First-principles data

gas-phase reaction BiMe2(SiMe3) → BiMe2 + SiMe3 by PBE0-D3(BJ) → Bi-Si bond distance to the departing ligand in the reactant complex 2.665 Å, overall Wiberg-Mayer bond order between the leaving ligand and the rest of the complex 0.92, relaxed stretching force constant of the bond being broken 120 N/m, sum of Bader atomic charges over the leaving ligand in the reactant 0.06 e, bond snapping energy (electronic, unrelaxed fragments) 237 kJ mol⁻¹